cubic perovskite strontium zirconate, at 7.5 GPa; GGA-PBE; mean electron effective mass: 0.49 m_e